DFT results

Within RPBE ΔSCF on r2SCAN+rVV10 geometries, a surface Ta atom (bonded to 5 N, and to Cl of the adsorbate; 0.6 Å below the adsorbate-free surface's top heavy atom; one of 2 alike) beside reacted SiH2Cl2 (split into ClH2Si (on Ta) and Cl (on Ta)) on uncovered, distorted (100) face of TaN in its cubic phase (θ = 0.65 nm⁻²) (remark: its lab check passed, but had no case like this; the thin slab distorts; the surface is metastable, as it has a lower form; the slab is probably too thin, so it may be 0.4 eV off; other products may be lower) is found to have a core-level Ta 4f7/2 binding-energy shift (relative to the substrate's own line) of -0.10 eV.